DFT results

formula	case	functional	remark	result
HfO$_{2}$:Gd (Pca2₁, 6.25% cation-site substitution, 1.56% of O sites vacant for charge balance)	(111)-oriented film at -1% biaxial strain, single Hf$_{30}$Gd$_{2}$O$_{63}$ special quasirandom structure	r2SCAN+rVV10	-	mean atomic charge of Gd from Bader analysis 2.19 e; mean atomic charge of Hf from Bader analysis 2.72 e; mean atomic charge of O from Bader analysis -1.37 e
polar orthorhombic (Pca21) Hf0.5Zr0.5O2 with Gd on 6.25% of the cation sites and compensating vacancies on 1.56% of the O sites	clamped to the polar phase's (001) plane at -1% biaxial strain, in its own lowest orientation, one quasi-random Hf15Zr15Gd2O63 cell	r2SCAN+rVV10	-	mean atomic charge of Gd from Bader analysis 2.19 e; mean atomic charge of Hf from Bader analysis 2.73 e; mean atomic charge of Zr from Bader analysis 2.68 e; mean atomic charge of O from Bader analysis -1.36 e
P42/nmc tetragonal ZrO$_{2}$, Gd on 6.25% of cation sites, compensating O vacancies on 1.56% of O sites	polar-phase (111) in-plane lattice, ε$_{∥}$ = +1%, this phase in its lowest-energy epitaxial orientation, single quasirandom Zr$_{30}$Gd$_{2}$O$_{63}$ supercell	r2SCAN+rVV10	-	mean atomic charge of Gd from Bader analysis 2.22 e; mean atomic charge of Zr from Bader analysis 2.69 e; mean atomic charge of O from Bader analysis -1.35 e
polar orthorhombic (Pca21) Hf0.5Zr0.5O2 with Gd on 18.8% of the cation sites and compensating vacancies on 4.69% of the O sites	stress-free, one quasi-random Hf13Zr13Gd6O61 cell	r2SCAN+rVV10	the polar phase is strongly distorted; a more distorted form of the stress-free polar phase is lower	mean atomic charge of Gd from Bader analysis 2.20 e; mean atomic charge of Hf from Bader analysis 2.72 e; mean atomic charge of Zr from Bader analysis 2.67 e; mean atomic charge of O from Bader analysis -1.37 e
tetragonal P42/nmc HfO$_{2}$ co-doped with Gd on 6.25% of cation sites and F on 3.12% of anion sites	zero stress, one Hf$_{30}$Gd$_{2}$O$_{62}$F$_{2}$ special quasirandom structure (SQS)	r2SCAN+rVV10	the tetragonal cell is distorted, and is tetragonal only on average	mean atomic charge of Gd from Bader analysis 2.22 e; mean atomic charge of Hf from Bader analysis 2.74 e; mean atomic charge of O from Bader analysis -1.37 e; mean atomic charge of F from Bader analysis -0.81 e
tetragonal P42/nmc phase of ZrO$_{2}$ with Gd (3.12% of cation sites) and Sc (3.12% of cation sites), charge-balanced by vacancies on 1.56% of the O sublattice	zero stress, one Zr$_{30}$GdScO$_{63}$ special quasirandom structure (SQS)	r2SCAN+rVV10	-	mean atomic charge of Gd from Bader analysis 2.22 e; mean atomic charge of Zr from Bader analysis 2.70 e; mean atomic charge of Sc from Bader analysis 2.12 e; mean atomic charge of O from Bader analysis -1.35 e
Gd-doped m-Hf$_{0.5}$Zr$_{0.5}$O$_{2}$ (P21/c), 12.5 cat% Gd, with 3.12% compensating O vacancies	polar-phase (111) in-plane lattice, ε$_{∥}$ = +2%, this phase in its lowest-energy epitaxial orientation, single quasirandom Hf$_{14}$Zr$_{14}$Gd$_{4}$O$_{62}$ supercell	r2SCAN+rVV10	-	mean atomic charge of Gd from Bader analysis 2.20 e; mean atomic charge of Hf from Bader analysis 2.71 e; mean atomic charge of Zr from Bader analysis 2.67 e; mean atomic charge of O from Bader analysis -1.36 e
tetragonal P42/nmc phase of ZrO$_{2}$ with Gd (6.25% of cation sites) and Ti (3.12% of cation sites), charge-balanced by vacancies on 1.56% of the O sublattice	zero stress, one Zr$_{29}$Gd$_{2}$TiO$_{63}$ special quasirandom structure (SQS)	r2SCAN+rVV10	-	mean atomic charge of Gd from Bader analysis 2.22 e; mean atomic charge of Zr from Bader analysis 2.69 e; mean atomic charge of Ti from Bader analysis 2.32 e; mean atomic charge of O from Bader analysis -1.35 e
P21/c monoclinic ZrO$_{2}$ with 6.25% Gd and 6.25% Sc cation-site substitution and 3.12% compensating O-site vacancies	zero stress, one Zr$_{28}$Gd$_{2}$Sc$_{2}$O$_{62}$ special quasirandom structure (SQS)	r2SCAN+rVV10	-	mean atomic charge of Gd from Bader analysis 2.21 e; mean atomic charge of Zr from Bader analysis 2.68 e; mean atomic charge of Sc from Bader analysis 2.11 e; mean atomic charge of O from Bader analysis -1.35 e
tetragonal (P42/nmc) ZrO2 with Gd on 3.12% of the cation sites and Ta on 3.12% of the cation sites	stress-free, one quasi-random Zr30GdTaO64 cell	r2SCAN+rVV10	-	mean atomic charge of Gd from Bader analysis 2.22 e; mean atomic charge of Zr from Bader analysis 2.70 e; mean atomic charge of Ta from Bader analysis 3.00 e; mean atomic charge of O from Bader analysis -1.35 e
Gd-Nb co-doped m-ZrO$_{2}$ (P21/c), 12.5 cat% Gd and 12.5 cat% Nb	zero stress, one Zr$_{24}$Gd$_{4}$Nb$_{4}$O$_{64}$ special quasirandom structure (SQS)	r2SCAN+rVV10	-	mean atomic charge of Gd from Bader analysis 2.19 e; mean atomic charge of Zr from Bader analysis 2.68 e; mean atomic charge of Nb from Bader analysis 2.87 e; mean atomic charge of O from Bader analysis -1.32 e